Within r²SCAN, a freestanding 3.07 nm (111) film of cubic cobalt silicide (CoSi₂) (space group Fm-3m) (conduction along [10-1] at 300 K, partitioned by atomic-sphere projection weights, slab of 30 atomic layers cleaved to leave Si 0.77 Å above the underlying Co plane on each face) is found to have a ballistic conductance projected onto layer 13 from the top (Si), normalised to the total of 0.9 %, a ballistic conductance projected onto layer 14 from the top (Co), normalised to the total of 7.0 % and a ballistic conductance projected onto layer 15 from the top (Si), normalised to the total of 1.0 %. Within r²SCAN, a freestanding 0.66 nm (100) film of cubic cobalt silicide (CoSi) (space group P2₁3) (12 atomic layers, both faces Co/Si-terminated and cut 0.87 Å above the next Co/Si layer, with 5.2 O atoms/nm² adsorbed in an ordered layer on the top face, 300 K, current along the less conductive in-plane <100> axis, by projection on atomic spheres) (remark: magnetic here, unlike the bulk, perhaps spuriously) is found to have a fraction of the ballistic conductance carried by the adsorbed O atoms of 2.4 %, a ballistic conductance projected onto layer 1 from the top (Co), normalised to the total of 9.4 %, a ballistic conductance projected onto layer 2 from the top (Si), normalised to the total of 1.5 %, a ballistic conductance projected onto layer 3 from the top (Si), normalised to the total of 1.3 %, a ballistic conductance projected onto layer 4 from the top (Co), normalised to the total of 16.9 % and a ballistic conductance projected onto layer 5 from the top (Co), normalised to the total of 11.9 %. A free-standing 1.02 nm thick (100) film of Al3Sc (space group Pm-3m) (5 atomic layers, both faces Al-terminated, with 6 F atoms/nm² adsorbed in an ordered layer on the top face, 300 K, current along [010], by projection on atomic spheres) was studied in r²SCAN, where its fraction of the ballistic conductance carried by the adsorbed F atoms equals 3.6 %, its ballistic conductance projected onto layer 1 from the top (Al), normalised to the total equals 15.2 %, its layer-resolved ballistic conductance fraction (layer 2 from the top, mixed Al–Sc plane) equals 32.5 %, its ballistic conductance projected onto layer 3 from the top (Al), normalised to the total equals 9.1 %, its layer-resolved ballistic conductance fraction (layer 4 from the top, mixed Al–Sc plane) equals 27.9 % and its ballistic conductance projected onto layer 5 from the top (Al), normalised to the total equals 11.7 %. Within r²SCAN, a freestanding 1.24 nm (111) film of cubic nickel silicide (NiSi₂) (space group Fm-3m) (conduction along [10-1] at 300 K, partitioned by atomic-sphere projection weights, slab of 12 atomic layers cleaved to leave Si 0.78 Å above the underlying Ni plane on each face) is found to have a ballistic conductance projected onto layer 1 from the top (Si), normalised to the total of 7.4 %, a ballistic conductance projected onto layer 2 from the top (Ni), normalised to the total of 17.1 %, a ballistic conductance projected onto layer 3 from the top (Si), normalised to the total of 2.8 %, a ballistic conductance projected onto layer 4 from the top (Si), normalised to the total of 3.7 %, a ballistic conductance projected onto layer 5 from the top (Ni), normalised to the total of 14.8 % and a ballistic conductance projected onto layer 6 from the top (Si), normalised to the total of 4.1 %. Within r²SCAN, a free-standing 1.07 nm thick (100) film of Cu (space group Fm-3m) (6 atomic layers, with 7.8 F atoms/nm² adsorbed in an ordered layer on the top face, 300 K, current along [011], by projection on atomic spheres) is found to have a fraction of the ballistic conductance carried by the adsorbed F atoms of 1.5 %, a ballistic conductance projected onto layer 1 from the top, normalized to the total of 14.3 %, a ballistic conductance projected onto layer 2 from the top, normalized to the total of 14.6 %, a ballistic conductance projected onto layer 3 from the top, normalized to the total of 19.4 %, a ballistic conductance projected onto layer 4 from the top, normalized to the total of 17.0 % and a ballistic conductance projected onto layer 5 from the top, normalized to the total of 17.2 %. A free-standing wire, 0.86 nm across and running along [10-10], of hexagonal Ru (space group P6₃/mmc) (resolved by projection on spheres around the atoms, axial current, 300 K, 20 atoms in the 1D unit cell) was studied in r²SCAN (remark: magnetic here, unlike the bulk, perhaps spuriously; functionals differ widely on its moments; a lower magnetic state may have been missed), where its fraction of the ballistic conductance carried by undercoordinated atoms equals 84.0 %. A freestanding 0.67 nm (110) film of cubic W (space group Im-3m) (3 atomic layers thick, top surface covered by an ordered chlorine overlayer at 7 atoms nm⁻², T = 300 K, current ∥ [1-1-1], from atomic-sphere projections) was studied in r²SCAN (remark: the adsorbed atoms are so close that they probably repel and overlap), where its fraction of the ballistic conductance carried by the adsorbed Cl atoms equals 3.1 %, its ballistic conductance projected onto layer 1 from the top, normalized to the total equals 35.3 %, its ballistic conductance projected onto layer 2 from the top, normalized to the total equals 19.6 % and its ballistic conductance projected onto layer 3 from the top, normalized to the total equals 41.9 %. Within r²SCAN, a freestanding 2.95 nm (110) film of cubic Ru-Al compound RuAl (space group Pm-3m) (14 atomic layers thick, top surface covered by an ordered oxygen overlayer at 7.9 atoms nm⁻², T = 300 K, current ∥ [001], from atomic-sphere projections) (remark: magnetic here, unlike the bulk, perhaps spuriously; functionals differ widely on its moments) is found to have a layer-resolved ballistic conductance fraction (layer 6 from the top, mixed Al–Ru plane) of 7.5 %, a layer-resolved ballistic conductance fraction (layer 7 from the top, mixed Al–Ru plane) of 7.2 %, a layer-resolved ballistic conductance fraction (layer 8 from the top, mixed Al–Ru plane) of 7.2 %, a layer-resolved ballistic conductance fraction (layer 9 from the top, mixed Al–Ru plane) of 7.3 %, a layer-resolved ballistic conductance fraction (layer 10 from the top, mixed Al–Ru plane) of 7.3 % and a layer-resolved ballistic conductance fraction (layer 11 from the top, mixed Al–Ru plane) of 7.4 %. A freestanding 1.1 nm (100) film of cubic Mo (space group Im-3m) (7 atomic layers thick, top surface covered by an ordered chlorine overlayer at 10.1 atoms nm⁻², T = 300 K, current ∥ [001], from atomic-sphere projections) was studied in r²SCAN (remark: its moments are unsure; the adsorbed atoms are so close that they probably repel and overlap; a lower magnetic state may have been missed), where its fraction of the ballistic conductance carried by the adsorbed Cl atoms equals 1.5 %, its ballistic conductance projected onto layer 1 from the top, normalized to the total equals 23.5 %, its ballistic conductance projected onto layer 2 from the top, normalized to the total equals 6.1 %, its ballistic conductance projected onto layer 3 from the top, normalized to the total equals 9.7 %, its ballistic conductance projected onto layer 4 from the top, normalized to the total equals 6.6 % and its ballistic conductance projected onto layer 5 from the top, normalized to the total equals 13.4 %. Within r²SCAN, a free-standing wire, 1.28 nm across and running along [110], of tetragonal tantalum arsenide (TaAs) (space group I4₁md) (36 atoms per unit cell, composition Ta₁₈As₁₈, T = 300 K, transport along the wire axis, projected onto atomic spheres) (remark: partly reconstructed from the ideal cut; the k-mesh may miscount a channel) is found to have a fraction of the ballistic conductance carried by undercoordinated atoms of 65.0 %. Within r²SCAN, a free-standing 2.19 nm thick (100) film of PtAl (space group P213) (18 atomic layers, both faces Al/Pt-terminated and cut 0.92 Å above the next Al/Pt layer, 300 K, current along the less conductive in-plane <100> axis, by projection on atomic spheres) is found to have a layer-resolved ballistic conductance fraction (layer 1 from the top, mixed Al–Pt plane) of 8.4 %, a layer-resolved ballistic conductance fraction (layer 2 from the top, mixed Al–Pt plane) of 8.5 %, a layer-resolved ballistic conductance fraction (layer 3 from the top, mixed Al–Pt plane) of 4.3 %, a layer-resolved ballistic conductance fraction (layer 4 from the top, mixed Al–Pt plane) of 5.3 %, a layer-resolved ballistic conductance fraction (layer 5 from the top, mixed Al–Pt plane) of 3.7 % and a layer-resolved ballistic conductance fraction (layer 6 from the top, mixed Al–Pt plane) of 3.7 %. A freestanding 0.74 nm (11-20) film of hexagonal Co (space group P6₃/mmc) (thickness 6 ML, temperature 300 K, current direction [0001], resolved by atomic-sphere weights) was studied in PBEsol, where its ballistic conductance projected onto layer 1 from the top, normalized to the total equals 15.7 %, its ballistic conductance projected onto layer 2 from the top, normalized to the total equals 16.1 % and its ballistic conductance projected onto layer 3 from the top, normalized to the total equals 18.2 %. A free-standing wire, 0.93 nm across and running along [110], of cubic Co-Al compound CoAl (space group Pm-3m) (24 atoms per unit cell, composition Al₁₂Co₁₂, T = 300 K, transport along the wire axis, projected onto atomic spheres) was studied in PBEsol, where its fraction of the ballistic conductance carried by undercoordinated atoms equals 91.0 %. A freestanding 0.57 nm (110) film of tetragonal Cu-Al compound CuAl₂ (space group I4/mcm) (5-layer slab, Al-terminated on both sides, outermost Al–Al interlayer spacing 1.35 Å before relaxation, ordered N adlayer on the top surface at 4.9 atoms/nm², transport along [001] at 300 K, projected onto atomic spheres) was studied in r²SCAN, where its fraction of the ballistic conductance carried by the adsorbed N atoms equals 11.5 %, its ballistic conductance projected onto layer 1 from the top (Al), normalised to the total equals 15.8 %, its ballistic conductance projected onto layer 2 from the top (Al), normalised to the total equals 4.6 %, its ballistic conductance projected onto layer 3 from the top (Cu), normalised to the total equals 40.4 %, its ballistic conductance projected onto layer 4 from the top (Al), normalised to the total equals 8.2 % and its ballistic conductance projected onto layer 5 from the top (Al), normalised to the total equals 19.6 %. Within r²SCAN, a freestanding 0.76 nm (100) film of cubic Rh (space group Fm-3m) (4 atomic layers thick, top surface covered by an ordered nitrogen overlayer at 6.9 atoms nm⁻², T = 300 K, current ∥ [011], from atomic-sphere projections) is found to have a fraction of the ballistic conductance carried by the adsorbed N atoms of 1.8 %, a ballistic conductance projected onto layer 1 from the top, normalized to the total of 20.3 %, a ballistic conductance projected onto layer 2 from the top, normalized to the total of 24.3 %, a ballistic conductance projected onto layer 3 from the top, normalized to the total of 26.0 % and a ballistic conductance projected onto layer 4 from the top, normalized to the total of 27.5 %. A free-standing 4.12 nm thick (0001) film of WC (space group P-6m2) (29 atomic layers, both faces W-terminated, 300 K, current along [11-20], by projection on atomic spheres) was studied in r²SCAN, where its ballistic conductance projected onto layer 13 from the top (W), normalised to the total equals 5.0 %, its ballistic conductance projected onto layer 14 from the top (C), normalised to the total equals 1.0 % and its ballistic conductance projected onto layer 15 from the top (W), normalised to the total equals 5.0 %.